Simulation summary

r²SCAN+rVV10 run on amorphous Si–C–N–H (30 at.% Si, 17 at.% C, 5 at.% N and 48 at.% H, 2.214 g/cm3) (remark: a learned potential made the glass) finished: hydrostatic pressure = 7.2 GPa
r²SCAN+rVV10 run on amorphous C61H24B15 at 2.814 g/cm³ (remark: a learned potential made the glass; the glass is under strong stress) finished: hydrostatic pressure = 31.1 GPa
r²SCAN+rVV10 run on B4C glass (mass density 1.972 g cm⁻³) (remark: a learned potential made the glass) finished: hydrostatic pressure = -7.0 GPa